Formula  Space group  System  Method  Result
TaNbO5  Cm, no. 8  +4.5% shear strain between [001] and [010]  DFT-PBEsol  E_strained − E_unstrained 2.218 meV per atom; σ_shear 0.890 GPa
Pd2Ni3GeSi3  Amm2, no. 38  +3.6% shear strain between [010] and [100]  PET-OMat-S (machine-learned potential)  E_strained − E_unstrained 2.651 meV per atom; σ_shear 1.769 GPa
Ca2Au2Ga3Al  Cm  +2.4% uniaxial strain along [100]  MACE-MPA-0 (machine-learned potential)  E_strained − E_unstrained 3.104 meV per atom; applied uniaxial stress (σ > 0 for tension) 2.011 GPa
Pt4NiCu5  P4/mmm, no. 123  +2% biaxial strain in the (001) plane, other dimensions held  DFT-r2SCAN  E_strained − E_unstrained 13.57 meV per atom; average in-plane stress (tensile positive) 8.208 GPa